compound, space group, system, theory, remark, result
Al5InAs2Sb4, "P3m1, trigonal", "silicon dopant on an aluminum site (Si_Al) (site 3 of 5), 1 out of 20", r2SCAN, "doubtful: the moment doesn't fit the electron count, so bands are partly filled on this k-mesh", net spin moment of the cell 0.778 μB; largest spin moment on one atom 0.139 μB
NiPt7, "Fm-3m, cubic", "neutral oxygen interstitial (O_i), 32-atom supercell", TM, doubtful, net spin moment of the cell 6.585 μB